With r2SCAN, we obtain for an Ag dopant on an In site (Ag_{In}) in c-diindium trioxide (in its lowest form at each charge) (remark: not checked against measurements) a P_min (q = 0), lowest principal value of the elastic dipole tensor Pij (P > 0 for expansion) of -3.6 eV, an intermediate principal elastic dipole component, charge 0 (sign convention: positive = expansive) of 2.0 eV and a P1 in the 0 charge state (elastic dipole principal values ordered P1 ≥ P2 ≥ P3, positive for dilatation of the crystal) of 5.0 eV. Calculations on the reaction Si(CH3)3(OCH(CH2N(CH3)2)(CH3))* → dmap* + Si(CH3)3* on Cu(111) (dmap: 1-dimethylamino-2-propoxide) with RPBE//rev-vdW-DF2 yield an apparent activation barrier, referenced to the gas-phase reactant of 3.08 eV. With r2SCAN on r2SCAN+rVV10 geometries, we obtain for one H2O molecule in Hf2Si2O5N2 (amorphous) (at one cell's bottleneck, centred 1.69 Å from the nearest atom of the undisturbed glass, closest contact H to O 1.40 Å) (remark: not checked against measurements; a learned potential made the glass; bonds of the glass change; for the intact gas, which may also react with the glass; the gas reacts beyond the saddle; a lower path may be missing) a permeation activation energy EP (maximum along the most favorable pathway through the glass, measured from the free gas) of 3.05 eV and a diffusion barrier (highest point on the lowest-barrier path through the glass, relative to the lowest-energy site) of 4.60 eV. Calculations on SiH2Cl2 adsorbate on Ni/Si-terminated NiSi(111) with a preadsorbed dmap density of 1.9 nm⁻² (1.54 nm² cell, dmap: 1-dimethylamino-2-propoxide) with rev-vdW-DF2 (remark: an adsorbed state may be short-lived; only a state on top of the layer, and a chemisorbed one may have been missed; the layer has a lower arrangement that the search missed) yield a sum of net atomic Bader charges over the adsorbate of -0.01 e, a work-function difference between the surface with and without the adsorbate of 0.31 eV and a highest harmonic vibrational frequency of the adsorbate of 2214 cm^-1.